optB88-vdW//rev-vdW-DF2 run on CH3C adsorbed on Ni-terminated δ-Ni2Si(100) (axes b < a < c) (remark: the same calculation in rev-vdW-DF2 missed its lab check) finished: reaction energy of formation from gaseous CH4 and gaseous H2 = 2.13 eV
DD-r2SCAN + one-dimensional multiphonon theory with HSE06 coupling run on c-In2O3, gallium on the indium site, In site with 6 O ligands, mean bond length 2.18 Å, net spin moment 1 μB when the charge is +1 and 0 μB when it is 0 (remark: the host also self-traps holes; from an extrapolated curve; such values missed their lab check badly, and real capture can be far faster) finished: direct multiphonon hole capture cross-section at 300 K, charge state 0 = 4.7e-15 cm²
rev-vdW-DF2 run on one Ir atom in Mo(110) (substitutional site, top surface layer) (remark: this method missed its lab check on pure metals) finished: substitutional formation energy E_form (Ir supplied by solid iridium, Mo removed to solid molybdenum) = -0.51 eV, E_segr from a like site at 4.4 Å depth to this site (negative if exothermic) = -0.84 eV
LAK on r2SCAN geometries run on amorphous In-Ga-Zn-O (In:Ga:Zn = 4:2:3), O atom (bonded to 2 In and 1 Zn; 2.94 Å from the defect) at interstitial H (charge -1; as a hydroxyl; nearest metals In at 2.4 Å, In at 2.5 Å, Ga at 2.9 Å, Ga at 2.9 Å and In at 3.1 Å) (remark: such values missed their lab check; a learned potential made the glass; it may ionize in a larger cell; metals trap two of the electrons, and in HSE06 such forms are almost never as stable as charge +1; includes a lasting rearrangement of the glass) finished: oxygen-17 quadrupolar coupling C_Q = 4.69 MHz
RPBE//r2SCAN+rVV10 run on GaF3 in amorphous form, reaction Ga* + 3 F* + 2 SiCl4(g) → Ga vacancy + GaFCl2(g) + 2 SiFCl3(g) at a top Ga atom (originally bonded to 5 F), surface unit cell of 1.39 nm² (remark: r2SCAN+rVV10 missed its lab check on which materials etch; one site of one small amorphous model) finished: net reaction energy per atom removed = 0.01 eV
r2SCAN on an unrelaxed geometry taken from a crystal run on gaseous Cu(C5H2F7N2)2 (C5H2F7N2 has SMILES N=C(C(F)=C([NH-])C(F)(F)F)C(F)(F)F), from the crystal with space group P21/c, 4 formula units per primitive cell finished: energy of the S = 3/2 state relative to the S = 1/2 state = 194 kJ/mol
transition-state theory with Eckart tunneling on ωB97M-V//ωB97X-D3(BJ) run on gas-phase reaction Si(CH3)3(OCH3) + Si(NH2)(OSiH3)3 → Si(CH3)3(NHSi(OSiH3)3) + CH3OH, second reactant: a molecular model of an amino group on oxide; surface modeled: silicon oxynitride (remark: not checked against measurements) finished: common logarithm of the high-pressure limiting rate coefficient in cm³ molecule⁻¹ s⁻¹ at 100 °C = -37.8, common logarithm of the high-pressure limiting rate coefficient in cm³ molecule⁻¹ s⁻¹ at 200 °C = -33.8, common logarithm of the high-pressure limiting rate coefficient in cm³ molecule⁻¹ s⁻¹ at 300 °C = -31.1, common logarithm of the high-pressure limiting rate coefficient in cm³ molecule⁻¹ s⁻¹ at 400 °C = -29.2
B3LYP-D4/C-PCM run on first transition state in the aqueous cleavage of the Si-Si bond of Si(SiH3)(OH)2-SiH3 (a cluster model of silicon) by HF with H3O⁺, 3 further explicit waters, etchant at 1 mol/L, its parts already together, associative path; at this point: Si-F forms and H transfer finished: r(Si–Si_leaving) = 2.392 Å, unsigned wavenumber of the imaginary mode = 140 1/cm, Si···F distance for the bond being formed = 2.096 Å, angle between the forming bond and the leaving-group bond = 178 °
ωB97M-V/SMD//B3LYP-D4 with no outer waters run on aqueous [AlF(H2O)5]²⁺, octahedral, singlet finished: Al–F Wiberg bond index = 0.51, minimum Al–water Wiberg bond order = 0.35, maximum aluminum–water bond order (Wiberg) = 0.36
GGA-PBEsol run on molybdenite (MoS2) (space group P6_3/mmc, No. 194), hydrogen at an interstitial site, 2H polytype, at the measured lattice, charge -1, Cs symmetry, local vibrational mode: the 3rd highest of 3, a bend or wag of H across its bond to S finished: harmonic vibrational frequency = 604 1/cm
HSE run on monoclinic HfO2, fluorine on the oxygen site adjacent to an oxygen vacancy, O sites: CN = 4 to Hf, d_avg = 2.20 Å, and CN = 3 to Hf, d_avg = 2.08 Å, M = 0 μB (q = +1), 1 μB (q = 0) (remark: such values missed their lab check) finished: Franck–Condon relaxation energy in charge state +1 after a vertical transition from charge state 0 = 0.85 eV, mean number of phonons emitted (Huang–Rhys factor) on relaxing in charge state +1 from the charge 0 geometry = 24, effective mode energy in charge state +1, one-dimensional +1/0 configuration coordinate = 28 meV, Franck–Condon relaxation energy in charge state 0 after a vertical transition from charge state +1 = 0.76 eV, mean number of phonons emitted (Huang–Rhys factor) on relaxing in charge state 0 from the charge +1 geometry = 21, effective mode energy in charge state 0, one-dimensional +1/0 configuration coordinate = 28 meV
detailed balance with unit sticking on rev-vdW-DF2 run on Al(C2H5)2I* on γ-TiAl(110) with Al termination (remark: this method missed its lab check on binding energies; some starts fell apart, so it may be short-lived) finished: log10 of the rate constant for desorption in s⁻¹ at 200 °C = 3.2, log10 of the rate constant for desorption in s⁻¹ at 300 °C = 5.8, log10 of the rate constant for desorption in s⁻¹ at 400 °C = 7.6